Simulation summary

Calculations on the recoil ejection of SiH3 from the surface of Si(110) with H beyond one per top Si atom, the excess being 6.4 per nm² (1.25 nm² cell, 0 K, one simulation of a 5.11 eV kick along the outward normal to the whole SiH$_{3}$ unit, which is anchored by 1 Si-Si bond and whose Si sits 1.36 Å below the top atom) with r²SCAN molecular dynamics yield a maximum slab-atom displacement d$_{max}$ as the SiH$_{3}$ clears the surface of 2.43 Å.